Computed values

amorphous InGaZnO4 generated with a cooling rate of 270 K/ps, In atom (neighbours O at 2.06, 2.07, 2.15, 2.27 and 2.36 Å; nearest metal Zn at 3.05 Å; 5.45 Å from the defect) at an O vacancy holding one H (charge 0; as H on metal; the missing O was bonded to 2 In, 1 Ga and 1 Zn; nearest metals In at 2.1 Å, Zn at 2.2 Å, In at 2.3 Å, Ga at 3.2 Å and Ga at 3.4 Å) by HSE06 on r2SCAN geometries (remark: not checked against measurements; a learned potential made the glass; it may ionize in a larger cell; this method's Ga and In couplings were 30 to 70% too small in two measured radicals; the isotropic part lacks core polarization; this form is never the stable one in HSE06) => isotropic ¹¹⁵In hyperfine coupling 79.0 MHz, principal ¹¹⁵In hyperfine value (smallest in size) 78.0 MHz, principal ¹¹⁵In hyperfine value (middle in size) 78.0 MHz, principal ¹¹⁵In hyperfine value (largest in size) 81.0 MHz